Computed values

Co3Pt2Cu3 [P4mm], strained +1.8% in shear between [001] and [110]
functional: LDA
near-Fermi-level density of states (DOS, window half-width ≈ 0.2 eV): 0.912 states/eV per atom
spin polarization near the Fermi level: -51.61 %
largest single-site spin moment (m_max): 1.644 Bohr magnetons

ZrSi2CGe2 [P3m1]
functional: r2SCAN
near-Fermi-level density of states (DOS, window half-width ≈ 0.2 eV): 0.426 states/eV per atom

TiPdSi2 [Pmmm]
functional: r2SCAN
near-Fermi-level density of states (DOS, window half-width ≈ 0.2 eV): 0.453 states/eV per atom
average Fermi velocity: 4.898 10⁵ m/s

ScBP2 [P-3m1]
functional: rev-vdW-DF2
near-Fermi-level density of states (DOS, window half-width ≈ 0.2 eV): 0.261 states/eV per atom

TaNbMo2Se8, sheet, +1.5% uniaxial strain in its plane, at right angles to a shortest lattice vector, other dimensions held
functional: r2SCAN
near-Fermi-level density of states (DOS, window half-width ≈ 0.2 eV): 0.474 states/eV per atom
strain energy: 2.333 meV per atom
σ2D (uniaxial, tensile positive): 1.521 N/m

Ni3Hg2Ga [P4/mmm], uniaxially strained by +1.5% along [110]
functional: PBE
near-Fermi-level density of states (DOS, window half-width ≈ 0.2 eV): 0.576 states/eV per atom
strain energy: 0.934 meV per atom
stress along the uniaxial loading direction (positive for tension): 1.457 GPa

Hf2Ti2C3N [R-3m]
functional: r2SCAN
near-Fermi-level density of states (DOS, window half-width ≈ 0.2 eV): 0.132 states/eV per atom

TaWC2 [P4/mmm]
functional: PBE
near-Fermi-level density of states (DOS, window half-width ≈ 0.2 eV): 0.401 states/eV per atom
average Fermi velocity: 8.408 10⁵ m/s

Mn2Fe3 [Fmmm], (001) in-plane biaxial strain of -1.2%
functional: PBEsol
near-Fermi-level density of states (DOS, window half-width ≈ 0.2 eV): 1.272 states/eV per atom
spin polarization near the Fermi level: 41.97 %
largest single-site spin moment (m_max): 2.005 Bohr magnetons
strain energy: 4.714 meV per atom
mean in-plane stress (negative in compression): -6.262 GPa

tetragonal caesium superoxide, (001) in-plane biaxial strain of +2%
functional: PBEsol
near-Fermi-level density of states (DOS, window half-width ≈ 0.2 eV): 2.198 states/eV per atom
average Fermi velocity: 0.998 10⁵ m/s
strain energy: 2.822 meV per atom
mean in-plane stress (negative in compression): 0.960 GPa

MoIrGe2 [P21], (001) in-plane biaxial strain of -1.6%
functional: r2SCAN
near-Fermi-level density of states (DOS, window half-width ≈ 0.2 eV): 0.568 states/eV per atom

ZrW2N3 [I4/mmm], using the ZrTi2N3 cell parameters
functional: PW91
near-Fermi-level density of states (DOS, window half-width ≈ 0.2 eV): 0.500 states/eV per atom